Computed values

Compound	System	Method	Remark	Result
reaction Ru(PhEt)(chd)* + O* → Ru(cyclo[C(CH2CH2)CHCHCHCHCH])(chd)* + OH* on Ru(10-15) precovered with 5.9 O per nm²	1.69 nm² cell, PhEt: ethylbenzene, chd: 1,3-cyclohexadiene	harmonic transition-state theory on r2SCAN+rVV10//rev-vdW-DF2	the same calculation in rev-vdW-DF2 missed its lab check on clean surfaces' barriers; a bond is so stretched that an adsorbate may be little more than its pieces; the layer rearranges into a higher form than its reference, and a lower one may exist; the barrier may be far too high, as the path may not begin at the reactant's lowest pose; the search may have missed a lower arrangement of the layer; may be too fast, as any rise to the separated fragments isn't counted	log10 of the forward rate constant in s⁻¹ (200 °C, per site at unit coverages) -10.8; log10 of the forward rate constant in s⁻¹ (300 °C, per site at unit coverages) -6.8; log10 of the forward rate constant in s⁻¹ (400 °C, per site at unit coverages) -3.9
reaction Ir(acac)(CO)2* → Ir(CO)2* + acac* on Ir(211) precovered with 1.6 acac per nm²	1.82 nm² cell, acac: acetylacetonate	harmonic transition-state theory on r2SCAN+rVV10//rev-vdW-DF2	the same calculation in rev-vdW-DF2 missed its lab check on clean surfaces' barriers; the layer rearranges into a higher form than its reference, and a lower one may exist; the layer has a lower arrangement that the search missed; the barrier may be too high, as the path starts above the reactants' lowest state; the search may have missed a lower arrangement of the layer; may be too fast, as any rise to the separated fragments isn't counted	log10 of the forward rate constant in s⁻¹ (200 °C) 8.8; log10 of the forward rate constant in s⁻¹ (300 °C) 9.4; log10 of the forward rate constant in s⁻¹ (400 °C) 9.8
reaction Rh(EtCp)(cod)* → Rh(cyclo[C(CHCH3)CHCHCHCH])(cod)* + H* on Rh(211) precovered with 11.2 H per nm²	1.78 nm² cell, cod: 1,5-cyclooctadiene	harmonic transition-state theory on r2SCAN+rVV10//rev-vdW-DF2	the same calculation in rev-vdW-DF2 missed its lab check on clean surfaces' barriers; an adsorbate's ring lies on the surface, and has nearly left its metal; the slab's lower magnetic state isn't used; may be too fast, as any rise to the separated fragments isn't counted	log10 of the forward rate constant in s⁻¹ (200 °C) 7.0; log10 of the forward rate constant in s⁻¹ (300 °C) 8.1; log10 of the forward rate constant in s⁻¹ (400 °C) 8.8
reaction Al(CH3)2Cl* → Al(CH3)2* + Cl* on Al-terminated θ-CuAl2(001) precovered with 1.1 iPr-amd per nm²	1.83 nm² cell, iPr-amd: N,N'-diisopropylacetamidinate	harmonic transition-state theory on optB88-vdW//rev-vdW-DF2	the same calculation in rev-vdW-DF2 missed its lab check on clean surfaces' barriers; may be too fast, as any rise to the separated fragments isn't counted	log10 of the forward rate constant in s⁻¹ (200 °C) 10.6; log10 of the forward rate constant in s⁻¹ (300 °C) 11.0; log10 of the forward rate constant in s⁻¹ (400 °C) 11.3; log10 of the reaction probability per collision from the gas (300 °C, if the layer doesn't block it) 0.0
the reaction SiH3Cl* → SiH2Cl* + H* on Ni-terminated δ-Ni2Si(100) (axes b < a < c) precovered with 5.7 CO per nm²	1.05 nm² cell	harmonic transition-state theory on optB88-vdW//rev-vdW-DF2	the same calculation in rev-vdW-DF2 missed its lab check on clean surfaces' barriers; the layer rearranges into a higher form than its reference, and a lower one may exist; it may split as it lands	log10 of the forward rate constant in s⁻¹ (200 °C) 12.8; log10 of the forward rate constant in s⁻¹ (300 °C) 12.9; log10 of the forward rate constant in s⁻¹ (400 °C) 12.9
decomposition of surface-bound CH3CH(CH3)OH to surface-bound CH3CH(CH3)O and H on Mo(110) with 10.7 coadsorbed CO per nm²	1.12 nm² cell	harmonic transition-state theory on RPBE//rev-vdW-DF2	may be too fast, as any rise to the separated fragments isn't counted; the reactant is unbound in this method, so this means little	log10 of the forward rate constant in s⁻¹ (200 °C) -15.3; log10 of the forward rate constant in s⁻¹ (300 °C) -10.8; log10 of the forward rate constant in s⁻¹ (400 °C) -7.7
dissociation of adsorbed CH3CH2CH2 into adsorbed CH3CHCH2 and H on Mo/Si-terminated tetragonal MoSi2(110)	-	harmonic transition-state theory on r2SCAN+rVV10//rev-vdW-DF2	the same calculation in rev-vdW-DF2 missed its lab check on barriers	log10 of the forward rate constant in s⁻¹ (200 °C) 3.3; log10 of the forward rate constant in s⁻¹ (300 °C) 5.2; log10 of the forward rate constant in s⁻¹ (400 °C) 6.5; log10 of the backward rate constant in s⁻¹ (300 °C, per site at unit coverages) 2.7
splitting of adsorbed Al(CH3)2Cp into adsorbed Al(CH3)2 and adsorbed cyclopentadienyl on Al/Ru-terminated RuAl(110)	-	harmonic transition-state theory on optB88-vdW//rev-vdW-DF2	the same calculation in rev-vdW-DF2 missed its lab check on barriers; an adsorbate's ring lies on the surface, and has nearly left its metal; further bonds break past the saddle	log10 of the forward rate constant in s⁻¹ (200 °C) 9.6; log10 of the forward rate constant in s⁻¹ (300 °C) 10.4; log10 of the forward rate constant in s⁻¹ (400 °C) 11.0
reaction cyclo[C(CH3)(SiH)CHCHCHCH]* → cyclo[C(CH3)(Si)CHCHCHCH]* + H* on Si-terminated ZrSi2(021) (axes c < a < b)	-	harmonic transition-state theory on r2SCAN+rVV10//rev-vdW-DF2	the same calculation in rev-vdW-DF2 missed its lab check on barriers	log10 of the forward rate constant in s⁻¹ (200 °C) 10.9; log10 of the forward rate constant in s⁻¹ (300 °C) 11.7; log10 of the forward rate constant in s⁻¹ (400 °C) 12.2; log10 of the backward rate constant in s⁻¹ (300 °C, per site at unit coverages) 4.8
surface reaction AlBrI* → AlI* + Br* on aluminum-terminated D023-ZrAl3(110)	-	harmonic transition-state theory on optB88-vdW//rev-vdW-DF2	the same calculation in rev-vdW-DF2 missed its lab check on barriers	log10 of the forward rate constant in s⁻¹ (200 °C) 9.7; log10 of the forward rate constant in s⁻¹ (300 °C) 10.2; log10 of the forward rate constant in s⁻¹ (400 °C) 10.5; log10 of the backward rate constant in s⁻¹ (300 °C, per site at unit coverages) 11.2
dissociation of adsorbed SiH3CH3 into adsorbed SiH2CH3 and H on Ni/Si-terminated NiSi(010) (b < a < c setting)	-	harmonic transition-state theory on optB88-vdW//rev-vdW-DF2	the same calculation in rev-vdW-DF2 missed its lab check on barriers; the barrier may be too low, as DFT didn't follow the whole path	log10 of the forward rate constant in s⁻¹ (200 °C) 12.1; log10 of the forward rate constant in s⁻¹ (300 °C) 12.3; log10 of the forward rate constant in s⁻¹ (400 °C) 12.4; log10 of the reaction probability per collision from the gas (300 °C) 0.0
the reaction SiH2I* → SiH2* + I* on Si-terminated HfSi(210) (axes b < c < a)	-	harmonic transition-state theory on RPBE//rev-vdW-DF2	-	log10 of the forward rate constant in s⁻¹ (200 °C) 12.4; log10 of the forward rate constant in s⁻¹ (300 °C) 12.4; log10 of the forward rate constant in s⁻¹ (400 °C) 12.4; log10 of the backward rate constant in s⁻¹ (300 °C, per site at unit coverages) 10.0
SiH3Cl* → SiH3* + Cl* on Co/Si-terminated CoSi(100) with 1.9 EtCp/nm² preadsorbed	1.56 nm² cell	harmonic transition-state theory on rev-vdW-DF2	this method missed its lab check on clean surfaces' barriers; it may split as it lands	log10 of the forward rate constant in s⁻¹ (200 °C) 9.2; log10 of the forward rate constant in s⁻¹ (300 °C) 9.8; log10 of the forward rate constant in s⁻¹ (400 °C) 10.3
the reaction AlH(N(CH3)2)2* → AlH(N(CH3)2)* + N(CH3)2* on Al-terminated NiAl(100)	-	harmonic transition-state theory on RPBE//rev-vdW-DF2	-	log10 of the forward rate constant in s⁻¹ (200 °C) 5.4; log10 of the forward rate constant in s⁻¹ (300 °C) 6.8; log10 of the forward rate constant in s⁻¹ (400 °C) 7.9; log10 of the backward rate constant in s⁻¹ (300 °C, per site at unit coverages) 6.5; log10 of the reaction probability per collision from the gas (300 °C) 0.0
the reaction SiH2I2* → SiH2I* + I* on Si-terminated NbSi2(10-12) precovered with 6.5 Br per nm²	1.53 nm² cell	harmonic transition-state theory on r2SCAN+rVV10//rev-vdW-DF2	the same calculation in rev-vdW-DF2 missed its lab check on clean surfaces' barriers; the surface itself rearranges; the layer rearranges into a higher form than its reference, and a lower one may exist; the barrier may be too low, as DFT didn't follow the whole path	log10 of the forward rate constant in s⁻¹ (200 °C) -7.1; log10 of the forward rate constant in s⁻¹ (300 °C) -3.8; log10 of the forward rate constant in s⁻¹ (400 °C) -1.4; log10 of the backward rate constant in s⁻¹ (300 °C, per site at unit coverages) 1.0; log10 of the reaction probability per collision from the gas (300 °C, if the layer doesn't block it) -16.9
step in which adsorbed N2H4 and adsorbed Br react to give adsorbed NH2NH and adsorbed HBr on Hf/N-terminated HfN(100)	-	harmonic transition-state theory on RPBE//rev-vdW-DF2	freeing the products takes more than this barrier; the path's real top is probably higher; probably too high; only an estimate, as no saddle converged; a reactant or product has no intact minimum	log10 of the forward rate constant in s⁻¹ (200 °C, per site at unit coverages) -2.4; log10 of the forward rate constant in s⁻¹ (300 °C, per site at unit coverages) 0.6; log10 of the forward rate constant in s⁻¹ (400 °C, per site at unit coverages) 2.7
surface reaction Ti(CH3)Cl3* + SiI3* → Ti(CH3)Cl2* + SiClI3* on an Si-terminated (021) slab of C49-TiSi2 (axes a < c < b)	-	harmonic transition-state theory on r2SCAN+rVV10//rev-vdW-DF2	the same calculation in rev-vdW-DF2 missed its lab check on barriers; an adsorbed state has a lower form, perhaps behind a barrier; the surface itself rearranges; an adsorbate has partly split; DFT didn't follow the whole path	log10 of the forward rate constant in s⁻¹ (200 °C, per site at unit coverages) 5.7; log10 of the forward rate constant in s⁻¹ (300 °C, per site at unit coverages) 6.8; log10 of the forward rate constant in s⁻¹ (400 °C, per site at unit coverages) 7.6
the reaction SiH3CH3* → SiH2CH3* + H* on Si-terminated CoSi2(111) precovered with 3.4 acac per nm²	1.49 nm² cell, acac: acetylacetonate	harmonic transition-state theory on rev-vdW-DF2	this method missed its lab check on clean surfaces' barriers; the surface itself rearranges; the layer has a lower arrangement that the search missed	log10 of the forward rate constant in s⁻¹ (200 °C) 0.9; log10 of the forward rate constant in s⁻¹ (300 °C) 2.6; log10 of the forward rate constant in s⁻¹ (400 °C) 3.8
reaction Al(Me-amd)(CH3)* → Al(Me-amd)* + CH3* on Al/Cu-terminated η2-CuAl(001) (axes b < c < a)	Me-amd: N,N'-dimethylacetamidinate	harmonic transition-state theory on optB88-vdW//rev-vdW-DF2	the same calculation in rev-vdW-DF2 missed its lab check on barriers	log10 of the forward rate constant in s⁻¹ (200 °C) -3.6; log10 of the forward rate constant in s⁻¹ (300 °C) -0.2; log10 of the forward rate constant in s⁻¹ (400 °C) 2.2; log10 of the backward rate constant in s⁻¹ (300 °C, per site at unit coverages) 5.9
reaction Me-amd* → CH3NC(CH3)NCH2* + H* on Al-terminated Ni2Al3(10-11)	Me-amd: N,N'-dimethylacetamidinate	harmonic transition-state theory on RPBE//rev-vdW-DF2	-	log10 of the forward rate constant in s⁻¹ (200 °C) -4.6; log10 of the forward rate constant in s⁻¹ (300 °C) -1.8; log10 of the forward rate constant in s⁻¹ (400 °C) 0.1; log10 of the backward rate constant in s⁻¹ (300 °C, per site at unit coverages) -3.4
elementary step Si2Cl6* → SiCl2SiCl3* + Cl* on the Si termination of Mo3Si(110) at 5.9 nm⁻² Br precoverage	1.35 nm² cell	harmonic transition-state theory on RPBE//rev-vdW-DF2	DFT didn't follow the whole path; may be too fast, as any rise to the separated fragments isn't counted; the reactant is unbound in this method, so this means little	log10 of the forward rate constant in s⁻¹ (200 °C) -11.9; log10 of the forward rate constant in s⁻¹ (300 °C) -7.7; log10 of the forward rate constant in s⁻¹ (400 °C) -4.8
cyclo[CH(O)CHCHCHCHCH]* decomposition to C6H6* and adsorbed atomic oxygen on the (110) surface of tungsten	-	harmonic transition-state theory on optB88-vdW//rev-vdW-DF2	the same calculation in rev-vdW-DF2 missed its lab check on barriers	log10 of the forward rate constant in s⁻¹ (200 °C) 11.6; log10 of the forward rate constant in s⁻¹ (300 °C) 12.0; log10 of the forward rate constant in s⁻¹ (400 °C) 12.2; log10 of the backward rate constant in s⁻¹ (300 °C, per site at unit coverages) -5.4
reaction Sc(Me-amd)2* + H* → Sc(Me-amd)* + HMe-amd* on Sc/Si-terminated ScSi(010) (axes c < a < b)	HMe-amd: N,N'-dimethylacetamidine, Me-amd: N,N'-dimethylacetamidinate	harmonic transition-state theory on r2SCAN+rVV10//rev-vdW-DF2	the same calculation in rev-vdW-DF2 missed its lab check on barriers; the saddle is only one stage's, and another may be higher; DFT didn't follow the whole path	log10 of the forward rate constant in s⁻¹ (200 °C, per site at unit coverages) -19.7; log10 of the forward rate constant in s⁻¹ (300 °C, per site at unit coverages) -14.0; log10 of the forward rate constant in s⁻¹ (400 °C, per site at unit coverages) -10.0; log10 of the backward rate constant in s⁻¹ (300 °C, per site at unit coverages) 9.3
elementary step SiH2I2* → SiH2I* + I* on the Si termination of NiSi2(111) at 15.6 nm⁻² Ni precoverage	1.15 nm² cell	harmonic transition-state theory on r2SCAN+rVV10//rev-vdW-DF2	the same calculation in rev-vdW-DF2 missed its lab check on clean surfaces' barriers; an adsorbed state may be short-lived; it may split as it lands	log10 of the forward rate constant in s⁻¹ (200 °C) 12.4; log10 of the forward rate constant in s⁻¹ (300 °C) 12.4; log10 of the forward rate constant in s⁻¹ (400 °C) 12.4